formula; case; theory; transition-state interatomic distance of the As–Si bond made in the reaction [Å]; transition-state interatomic distance of the H–Si bond made in the reaction [Å]; TS bond length of the As–H bond that is cleaved [Å]; lower bound on the imaginary vibrational wavenumber of the transition state [1/cm]
clean Si(001)-2×1; reaction AsH3(g) → AsH2* + H* (dissociative adsorption) at the two atoms of one dimer (bare Si and bare Si), 2.36 nm² cell; r2SCAN+rVV10; 2.40; 2.14; 1.64; 852